Calculated properties

r²SCAN+rVV10 gives α-ThCl4 (300 K) a median free path (heat carriers) of 40 nm, a median speed (heat carriers) of 1.9 km/s and a median lifetime (heat carriers) of 20 ps.
r²SCAN gives hexagonal Ti4ZnN3 (P6_3/mmc) a superconducting temperature at other mu star (0.10) of 6.6 K and a superconducting temperature at other mu star (0.16) of 3.4 K.
r²SCAN gives hexagonal SnIrHo (P-62m) a plasma energy (a) of 2.9 eV and a plasma energy (c) of 4.5 eV.
r²SCAN+rVV10 and r²SCAN predicts that monoclinic PtSeS (P2_1/m) has a hole Frohlich coupling of 0.089, a hole polaron binding of 3.1 meV, a hole polaron mass of 0.90 m_e and a mean longitudinal polar phonon of 35 meV.